First-principles data

Within DFT-PBEsol, BaPt2Cd (R-3m) is found to have a formation energy of -0.52 eV/atom. MgSn5 (P-62m) was studied in PBEsol+SOC, where its formation energy equals -0.05 eV/atom. Within DFT-PBEsol, CMoNZr (P-6) is found to have a formation energy of -0.59 eV/atom. AgAu2Cu2 (C2/m) was studied in DFT (r2SCAN), where its formation energy equals -0.01 eV/atom. Within PET-MAD-S 1.6 (machine-learned potential), NZr6 (P-31m) is found to have a formation energy of -0.60 eV/atom. AlAu2InZn (P3m1) was studied in PBEsol+D3(BJ), where its formation energy equals -0.20 eV/atom. Within DFT (r2SCAN), BaNi2Pb2O7 (I4/mmm) (remark: not the ground state) is found to have a formation energy of -1.33 eV/atom. W2GeSi3 (Cm) was studied in DFT-PBEsol, where its formation energy equals -0.33 eV/atom. Rb2PbCd2Se4 (C2/m) was studied in r2SCAN+rVV10, where its formation energy equals -0.98 eV/atom. Within N12, Cd3Hg2MgTe6 (P3m1) is found to have a formation energy of -0.34 eV/atom. Within DFT (r2SCAN), In3SbTe2 (Immm) is found to have a formation energy of -0.31 eV/atom. Within hybrid DFT (HSE06), GaNbO4 (F-43m) is found to have a formation energy of -2.45 eV/atom. Within hybrid DFT (HSE06), AgCaIn2 (R3m) is found to have a formation energy of -0.29 eV/atom. Within RPA@r2SCAN, Ti3WAl2 (P-3m1) is found to have a formation energy of -0.34 eV/atom. Within PET-MAD-S 1.6 (machine-learned potential), GaInLu (P-6m2) is found to have a formation energy of -0.43 eV/atom. Cu7P (Fm-3m) was studied in MS2 (remark: doubtful: it includes the strain energy of another functional's geometry), where its formation energy equals 0.05 eV/atom. Within DFT (r2SCAN), O3SeSnSr2 (Ama2) is found to have a formation energy of -2.23 eV/atom. Si6TaTiZr (P2) was studied in SCAN, where its formation energy equals -0.46 eV/atom. LaScSi (I4/mmm) was studied in hybrid DFT (HSE06) (remark: doubtful: it includes the strain energy of another functional's geometry), where its formation energy equals -0.72 eV/atom. At2Zn (P42/nmc) was studied in r2SCAN+D4+SOC, where its formation energy equals -0.36 eV/atom. AlBa2SiZn2 (P-6m2) was studied in DFT-PBEsol, where its formation energy equals -0.26 eV/atom. Within DFT (r2SCAN), CuRhW2 (I4/mmm) is found to have a formation energy of 0.19 eV/atom. AlRuTa (P-62m) was studied in hybrid DFT (HSE06) (remark: doubtful: it includes the strain energy of another functional's geometry), where its formation energy equals -0.61 eV/atom. AlIrTa (Imma) was studied in DFT (r2SCAN), where its formation energy equals -0.66 eV/atom. SnTi2V (Ama2) was studied in DFT (r2SCAN), where its formation energy equals -0.22 eV/atom. Within hybrid DFT (HSE06), B2CdGeO6 (R-3) (remark: doubtful: it includes the strain energy of another functional's geometry) is found to have a formation energy of -2.06 eV/atom. Within r2SCAN+SOC, GePtS (P213) is found to have a formation energy of -0.66 eV/atom. BaLuP2Pd2 (P-3m1) was studied in PET-OMat-S (machine-learned potential), where its formation energy equals -1.10 eV/atom. O8SiTiZr2 (Cmm2) was studied in SCAN (remark: doubtful: it includes the strain energy of another functional's geometry), where its formation energy equals -3.38 eV/atom. ordered Cd0.75Zn0.25S (R3m) was studied in DFT (r2SCAN), where its formation energy equals -0.84 eV/atom. Within MACE-MPA-0 (machine-learned potential), Al2O8Si2Sr (P-3) is found to have a formation energy of -3.19 eV/atom. Within DFT (LDA), AuCs2Sb (Cmcm) is found to have a formation energy of -0.53 eV/atom.